Computed values

Q: What does Meep, on r2SCAN give for Hf2Ir5Be2In (No. 127)?
A: The photomask dense-line image contrast is 93.7 % and the mask-induced best-focus difference between two pitches is 6.5 nm.

Q: What does Meep, on r2SCAN give for Ir3GeTe (No. 129)?
A: The photomask dense-line image contrast is 95.6 % and the mask-induced best-focus difference between two pitches is 6.5 nm.

Task: estimate the Meep, on r2SCAN result for BaRe4B4 (No. 86).
Answer: photomask dense-line image contrast 96.1 % and mask-induced best-focus difference between two pitches 5.6 nm

Task: estimate the Meep, on r2SCAN result for Ta2Mn3Ge (No. 194).
Answer: photomask dense-line image contrast 93.1 % and mask-induced best-focus difference between two pitches 8.3 nm

Q: What does Meep, on r2SCAN give for La7Y2BiP6S2 (No. 148)?
A: The photomask dense-line image contrast is 95.9 % and the mask-induced best-focus difference between two pitches is 5.6 nm.

Q: What does Meep, on r2SCAN give for PrIr2Si2 (No. 139)?
A: The photomask dense-line image contrast is 96.7 % and the mask-induced best-focus difference between two pitches is 5.5 nm.

Task: estimate the Meep, on r2SCAN+rVV10 result for W4Al3B4 (No. 137).
Answer: photomask dense-line image contrast 95.4 % and mask-induced best-focus difference between two pitches 4.9 nm

Q: What does Meep, on r2SCAN+rVV10 give for HgIn4S6 (No. 12)?
A: The photomask dense-line image contrast is 95.1 % and the mask-induced best-focus difference between two pitches is 7.7 nm.

Task: estimate the Meep, on r2SCAN result for YRu2Ge2 (No. 139).
Answer: photomask dense-line image contrast 97.8 % and mask-induced best-focus difference between two pitches 5.8 nm

Task: estimate the Meep, on r2SCAN result for Sn5Se7 (No. 12).
Answer: photomask dense-line image contrast 93.1 % and mask-induced best-focus difference between two pitches 11.8 nm

Q: What does Meep, on r2SCAN+rVV10 give for HgIn4Br5 (No. 83)?
A: The photomask dense-line image contrast is 93.8 % and the mask-induced best-focus difference between two pitches is 10.2 nm.

Task: estimate the Meep, on r2SCAN result for Hf4NbRhBi2 (No. 140).
Answer: photomask dense-line image contrast 93.5 % and mask-induced best-focus difference between two pitches 6.2 nm

Q: What does Meep, on r2SCAN give for TaCuSi (Pnma)?
A: The photomask dense-line image contrast is 95.3 % and the mask-induced best-focus difference between two pitches is 5.4 nm.

Task: estimate the Meep, on r2SCAN+rVV10 result for Re2AgB3 (No. 164).
Answer: photomask dense-line image contrast 95.4 % and mask-induced best-focus difference between two pitches 6.2 nm

Task: estimate the Meep, on r2SCAN+rVV10 result for Os2AgB3 (No. 164).
Answer: photomask dense-line image contrast 96.6 % and mask-induced best-focus difference between two pitches 5.7 nm